Calculated properties

## Ge(110), with one H on each top Ge atom, after adsorbing 0.7 HCl per nm², 1.36 nm² cell
r2SCAN+rVV10 results
remark: a rebuilt layer, which a real surface needn't reach; from a provisional projection
average back-bond ICOHP to Ge before surface modification (bonds that stay intact, surface Ge that receives 1 added Cl): -5.32 eV
final-state average ICOHP of the unbroken back bonds to Ge of surface Ge atoms having 1 added Cl neighbors: -5.35 eV